First-principles data

Co [P63/mmc], (30-31) surface, unreconstructed, terrace ending in a close pair of planes, vicinal to (10-10), second lowest-energy edge termination in PBEsol, whose least coordinated atom is Co with 6 neighbours | LDA on rescaled PBEsol geometries (remark: not checked against measurements) | vacuum work function 4.9 eV; vs measured: Co (phase not stated): work function = 5 eV (typical literature value)